monoclinic hafnium oxide (P2₁/c, monoclinic), Liᵢ-Ti_Hf complex, overall spin moment 0 μB when the defect charge is +1, 1 μB when it is 0; HISS (remark: the host also self-traps holes; such values missed their lab check); vertical PL energy, valence band hole captured by the defect at q = 0 2.42 eV; Franck-Condon photoionization energy for hole release from charge +1 4.79 eV